We ran r2SCAN's bands fitted to HSE06's (with spin-orbit coupling) on Al4SnSb2Se (space group I-42m) and found that its Eg used (HSE06+SOC) is 1.40 eV.
We ran r2SCAN+rVV10 on an As₃TeSe₂(0001) slab (space group #164) and found that its specific surface energy is 0.18 J/m2.
When CeZrSb (space group #139) is calculated with DFT (r2SCAN), the magnetic moment per atom is 0.00 μB/atom.
We ran r2SCAN+U on RbCu5V3O13 (space group P-1) and found that its ρ is 4.73 g/cm³ and its E_hull (compound itself excluded from the hull) is 8 meV per atom.
When TlFeMo₂O₈ (space group #62) is calculated with r2SCAN+U, the ρ is 5.10 g/cm³ and the E_hull (compound itself excluded from the hull) is -5 meV per atom.
When MgHg₄Te₅ (space group #82) (temperature: 300) is calculated with Boltzmann equation in the hybrid HSE06, the average lattice thermal conductivity at room temperature from the Boltzmann transport equation (HSE06) is 0.95 W/m·K, the κL along the lowest-κ direction at room temperature (HSE06, BTE) is 0.91 W/m·K, the ratio of maximum to minimum directional lattice thermal conductivity at room temperature from the Boltzmann transport equation with HSE06 is 1.08 and the mean relative phonon linewidth at room temperature (HSE06) is 6.6 %.
We ran the Boltzmann equation for a metal (on r2SCAN's electron-phonon coupling, with PBEsol's spin-orbit correction) on LiPt₇ (space group #225) and found that its electron mean free path λ at room temperature (r2SCAN, with any SOC correction) is 5.0 nm, its phonon-limited electrical resistivity at room temperature (r2SCAN, including any spin-orbit correction) is 15.67 uOhm cm, its electrical resistivity of a square nanowire 8 nm wide at room temperature (r2SCAN, with any SOC correction) is 24.4 uOhm cm, its electron transport relaxation time τtr at room temperature (Drude model, r2SCAN, incl. any SOC correction) is 9.2 fs, its resistivity anisotropy ρ_max/ρ_min (r2SCAN, with any spin-orbit correction) is 1.00 and its r2SCAN electron-phonon resistivity at room temperature in the lowest-resistivity direction, including any SOC correction is 15.67 uOhm cm.
We ran DFT (r2SCAN) on IrTaO₄ (space group #109) and found that its shear modulus is 87 GPa and its Young's modulus of elasticity is 236 GPa.